Simulation summary

When C12H12N2O2S2Zn (space group Fdd2) is calculated with r2SCAN+rVV10, the absolute value of the nuclear quadrupole coupling constant of zinc is 19.1 MHz, the highest Zn NQR frequency is 5.24 MHz, the EFG Vzz (O) is 12.9 ×10²¹ V/m², the quadrupole asymmetry parameter for oxygen is 0.36, the absolute value of the nuclear quadrupole coupling constant of oxygen is 8.00 MHz and the highest O NQR frequency is 2.34 MHz.
We ran r²SCAN on CrV2Si (space group P4_2/mmc) and found that its absolute value of the nuclear quadrupole coupling constant of chromium is 5.08 MHz, its highest Cr NQR frequency is 2.54 MHz, its EFG Vzz (Si) is -0.79 ×10²¹ V/m² and its quadrupole asymmetry parameter for silicon is 0.89.
When MgNiCo3O8 (space group R-3m) is calculated with r2SCAN+U, the absolute value of the nuclear quadrupole coupling constant of nickel is 2.41 MHz, the highest Ni NQR frequency is 1.20 MHz, the EFG Vzz (Co) is -14.8 ×10²¹ V/m², the quadrupole asymmetry parameter for cobalt is 0.48, the absolute value of the nuclear quadrupole coupling constant of cobalt is 150 MHz and the highest Co NQR frequency is 31.5 MHz.
We ran r²SCAN on Pd2Mg2Y3 (space group Cmmm) and found that its absolute value of the nuclear quadrupole coupling constant of palladium is 151 MHz and its highest Pd NQR frequency is 40.5 MHz.
When Cs2SrCu2Cl6 (space group C2/m) is calculated with r2SCAN+rVV10, the absolute value of the nuclear quadrupole coupling constant of strontium is 15.6 MHz, the highest Sr NQR frequency is 2.55 MHz, the EFG Vzz (Cu) is 12.1 ×10²¹ V/m², the quadrupole asymmetry parameter for copper is 0.02, the absolute value of the nuclear quadrupole coupling constant of copper is 64.1 MHz and the highest Cu NQR frequency is 32.1 MHz.
When BaNiPdSb2 (space group I-4m2) is calculated with r²SCAN, the absolute value of the nuclear quadrupole coupling constant of nickel is 1.22 MHz, the highest Ni NQR frequency is 0.610 MHz, the EFG Vzz (Pd) is 1.63 ×10²¹ V/m², the quadrupole asymmetry parameter for palladium is 0.00, the absolute value of the nuclear quadrupole coupling constant of palladium is 26.1 MHz and the highest Pd NQR frequency is 7.82 MHz.
We ran r²SCAN on GaMn (space group I4/mmm) and found that its absolute value of the nuclear quadrupole coupling constant of gallium is 29.0 MHz and its highest Ga NQR frequency is 14.5 MHz.
We ran r²SCAN on Pd4MnLa2Ge3 (space group P-4m2) and found that its absolute value of the nuclear quadrupole coupling constant of manganese is 29.3 MHz and its highest Mn NQR frequency is 8.78 MHz.
We ran r²SCAN on Cs2CaTe2O6 (space group R-3m) and found that its absolute value of the nuclear quadrupole coupling constant of calcium is 0.972 MHz, its highest Ca NQR frequency is 0.208 MHz, its EFG Vzz (Te) is -38.6 ×10²¹ V/m², its quadrupole asymmetry parameter for tellurium is 0.00, its EFG Vzz (O) is 10.2 ×10²¹ V/m² and its quadrupole asymmetry parameter for oxygen is 0.11.
When HfK4Se4 (space group P4_2/nmc) is calculated with r2SCAN+rVV10, the absolute value of the nuclear quadrupole coupling constant of hafnium is 30.8 MHz, the highest Hf NQR frequency is 6.60 MHz, the EFG Vzz (Se) is 1.99 ×10²¹ V/m² and the quadrupole asymmetry parameter for selenium is 0.64.
We ran r2SCAN+rVV10 on PdLaSb (space group P6_3mc) and found that its absolute value of the nuclear quadrupole coupling constant of palladium is 211 MHz, its highest Pd NQR frequency is 63.2 MHz, its EFG Vzz (Sb) is -7.62 ×10²¹ V/m², its quadrupole asymmetry parameter for antimony is 0.00, its absolute value of the nuclear quadrupole coupling constant of antimony is 100 MHz and its highest Sb NQR frequency is 30.0 MHz.
When Li6OsO6 (space group R-3) is calculated with r²SCAN, the absolute value of the nuclear quadrupole coupling constant of oxygen is 4.13 MHz and the highest O NQR frequency is 1.22 MHz.